Computed values

When substitutional chlorine on the fluorine site (Cl_{F}) in BaF6RbRh (space group F-43m, cubic) (16.7% Cl) is calculated with PBEsol+DMFT, the maximum long-time d-shell magnetic moment in the paramagnetic phase is 0.000 μB and the largest instantaneous d-shell magnetic moment is 0.874 μB.
We ran PBEsol+DMFT on the (11-20) surface of LaMgNi2Si2 (space group P-3m1, trigonal) (4.1 Å film) and found that its maximum long-time d-shell magnetic moment in the paramagnetic phase is 0.067 μB, its largest instantaneous d-shell magnetic moment is 0.948 μB and its mass enhancement factor is 1.117.
When the (110) surface of NiO4Te (space group Imma, orthorhombic) (8.5 Å film) is calculated with PBEsol+DMFT (remark: not the ground state), the maximum long-time d-shell magnetic moment in the paramagnetic phase is 1.131 μB and the largest instantaneous d-shell magnetic moment is 1.446 μB.
When Al3NiPt2 (space group R3m, rhombohedral) is calculated with PBEsol+DMFT, the maximum long-time d-shell magnetic moment in the paramagnetic phase is 0.148 μB and the largest instantaneous d-shell magnetic moment is 1.032 μB.
We ran PBEsol+DMFT on Mn6ZnGeN2 (space group P4/mmm) and found that its maximum long-time d-shell magnetic moment in the paramagnetic phase is 3.168 μB and its largest instantaneous d-shell magnetic moment is 3.413 μB.
When CFeY (space group P42/mmc, tetragonal) is calculated with PBEsol+DMFT, the maximum long-time d-shell magnetic moment in the paramagnetic phase is 1.369 μB and the largest instantaneous d-shell magnetic moment is 2.082 μB.
We ran PBEsol+DMFT on the (001) surface of CoCu2 (space group P2/m, monoclinic) (6.2 Å film) and found that its maximum long-time d-shell magnetic moment in the paramagnetic phase is 1.525 μB, its largest instantaneous d-shell magnetic moment is 1.800 μB and its mass enhancement factor is 5.352.
When neutral lanthanum on the iron site (La_{Fe}) in AlFeLa2O6 (space group R-3, rhombohedral) (40-atom cell) is calculated with PBEsol+DMFT (remark: not the ground state), the maximum long-time d-shell magnetic moment in the paramagnetic phase is 4.672 μB and the largest instantaneous d-shell magnetic moment is 4.702 μB.